Computed values

crystal; symmetry; case; theory; remark; result
free-standing (001) slab of polar orthorhombic (Pca21) Hf0.5Zr0.5O2 with 6 cation layers; -; polar axis c, Hf and Zr in alternate planes, 1×2 cell, with 2 × (OH⁻ added on the positive face and H⁺ added on the negative face), doped with 2 In for Hf and 1 O vacancy per 53 Å² cell, dopants in the outermost cation layer at the polarization's positive face; LDA on r2SCAN+rVV10 geometries; "not checked against measurements; includes a lasting rearrangement of the host; sensitive to the arrangement of H"; doping-induced change in the vacuum level difference (positive polar surface minus negative polar surface) 0.67 eV
α-cristobalite SiO2(101) slab bearing 4.9 single silanols (≡Si-OH) per square nanometer of surface; -; band of the antisymmetric C-H stretch of CH3 bonded to C (6 modes per cell) at the reacting site after the step O-HfCl3* + tBuOH → O-HfCl2(OtBu)* + HCl (earlier: HfCl4 binds at O-H and loses Cl as HCl), 1.6 nm² cell; DFT (PBEsol); the product may have lower forms; mean bond distance of the stretching bonds 1.104 Å
gas-phase conversion of Zr(OH)F3 to Zr(OH)2F2 via protonolysis by H2O with release of HF; -; -; transition-state theory with Eckart tunneling on ωB97M-V//ωB97X-D3(BJ); this method missed its lab check on rates; "log₁₀[k∞(100 °C)/(cm³ molec⁻¹ s⁻¹)] -15.6; log₁₀[k∞(200 °C)/(cm³ molec⁻¹ s⁻¹)] -14.4; log₁₀[k∞(300 °C)/(cm³ molec⁻¹ s⁻¹)] -13.9; log₁₀[k∞(400 °C)/(cm³ molec⁻¹ s⁻¹)] -13.7"
α-Al2O3(0001) slab with a fluorinated surface holding 15.3 F per nm²; -; reaction Al* + 3 F* + 3 NH3(g) → Al vacancy + Al(NH2)3(g) + 3 HF(g) at a top Al atom (originally bonded to 3 O and 3 F), 1.37 nm² cell; r2SCAN+rVV10; this method missed its lab check on which materials etch; overall reaction energy, normalized per atom removed 7.91 eV
an O vacancy with added 2 F near the interface of amorphous SiO2 on monolayer MoS2; -; 1.8 Å into the amorphous SiO2 from interface 1; r2SCAN+rVV10; "one site in one model; includes a wider rearrangement of the stack; not checked against measurements"; binding energy (positive if bound) relative to 2 separate atoms of interstitial F 6.9 Å into the amorphous SiO2 (Fermi level at the VBM of monolayer MoS2) 7.85 eV
gaseous InMeF(dmp); -; name: (3-dimethylaminopropyl)fluoro(methyl)indium; G0W0@ωB97X-D3(BJ)//ωB97X-D3(BJ); -; BE of occupied level 1 (levels counted from the highest, degeneracies grouped) 8.9 eV
Al3Ni; Pnma; off-center C on Al's site, the 8d Al site; RPBE + defect scattering theory; "not checked against measurements; another form has nearly the same energy"; orientationally averaged specific residual resistivity (dilute limit) 32.1 μΩ cm per at.%
In-Zn-O in the amorphous phase (In:Zn at. ratio 2:1); -; "O atom (bonded to 3 In; to 3 In and 1 Zn without the defect; 2.62 Å from the defect) at an O vacancy (charge 0; the missing O was bonded to 4 In; nearest metals In at 1.4 Å, In at 2.0 Å, In at 2.4 Å, In at 2.8 Å and Zn at 3.7 Å)"; HSE06 on r2SCAN geometries; "such values missed their lab check; a learned potential made the glass"; ¹⁷O quadrupolar coupling constant C_Q 4.71 MHz
gas-phase ligand exchange Cu(P(CH3)3)(acac) + AlCl3 → Cu(P(CH3)3)Cl + Al(acac)Cl2; -; acac: acetylacetonate; ωB97X-D3(BJ); -; "Cu–O bond distance (reacting bond, first reactant) 1.99 Å; Mayer's bond order for the reacting copper-oxygen bond in the first-listed reactant 0.83; Hirshfeld stockholder charge of the first reactant's copper atom 0.29 e; length of the reacting Al–Cl bond in the second reactant 2.07 Å; Mayer bond order of the reacting Al-Cl bond in the second reactant 1.27; q_Hirshfeld(Al) in reactant 2 0.54 e"
reaction Rh(C2H4)2(acac)* → Rh(CH3C(O)CHC(CH2)O)(C2H4)2* + H* on Rh(211) precovered with 11.2 B per nm²; -; 1.78 nm² cell, acac: acetylacetonate; rev-vdW-DF2; this method missed its lab check on clean surfaces' barriers; "reaction barrier measured from the adsorbed reactant 0.67 eV; transition-state energy relative to the gas-phase reactant -2.07 eV"
tetragonal (P42/nmc) HfO2 with Ho on 12.5% of the cation sites and compensating vacancies on 3.12% of the O sites; -; stress-free, one quasi-random Hf28Ho4O62 cell; r2SCAN+rVV10; "not checked against measurements; the tetragonal cell is distorted, and is tetragonal only on average; the cell is held, and may deform if free"; ε∞ (mean) 4.65
gaseous HiPr-fmd; -; name: N,N'-diisopropylformamidine; G0W0@ωB97X-D3(BJ)//ωB97X-D3(BJ); -; "BE of occupied level 7 (levels counted from the highest, degeneracies grouped) 13.3 eV; BE of occupied level 8 (levels counted from the highest, degeneracies grouped) 13.4 eV; BE of occupied level 9 (levels counted from the highest, degeneracies grouped) 13.9 eV; BE of occupied level 10 (levels counted from the highest, degeneracies grouped) 14.1 eV; BE of occupied level 11 (levels counted from the highest, degeneracies grouped) 14.7 eV; BE of occupied level 12 (levels counted from the highest, degeneracies grouped) 15.4 eV"
wurtzite GaN; P63mc; Al on Ga's site next to interstitial N, charge +3, C3v symmetry, atom: the defect's N, with 1 N and 1 Al as neighbours; r2SCAN meta-GGA; -; "Einstein wavenumber ν̃_E in the stiffest direction with the remaining atoms held fixed 1553 cm-1; middle principal Einstein frequency of the atom with the rest of the lattice held fixed 343 cm-1; lowest principal Einstein frequency of the atom with the rest of the lattice held fixed 341 cm-1"
Cl diffusion along the coincidence interface of Cu(111) with N-terminated wurtzite AlN(000-1); -; matched at 13:9 surface cells, rotated by 13.9°, AlN strained by -2.2% and -2.2%; DFT (PBEsol); "the same calculation in r2SCAN missed its lab check; an idealized interface; the cell's two interfaces act on each other across the thin layer"; "migration energy of the Cl–vacancy pair on Cu sites along [-101] 1.18 eV; migration energy of the Cl–vacancy pair on Cu sites along [1-21] 1.18 eV; Cl interstitial(cy) migration barrier along [-101] 0.80 eV; Cl interstitial(cy) migration barrier along [1-21] 0.80 eV"
zinc-blende GaAs; F-43m; H on As's site, neutral, H relaxed off the site, like an interstitial beside a vacancy; r2SCAN + T-matrix; "not checked against measurements; rough, as an atom is too loosely held to be harmonic"; lowest phonon resonance frequency (sharp or broad resonance) in the scattering phase shifts 1.4 THz
zinc-blende ZnS; F-43m; Ti on Zn's site; r2SCAN meta-GGA; -; "nearest-neighbor Ti-S distance (charge state +1) 2.38 Å; Ti dopant offset from the lattice site at q = +1 0.06 Å; nearest-neighbor Ti-S distance (charge state 0) 2.44 Å; Ti dopant offset from the lattice site at q = 0 0.02 Å"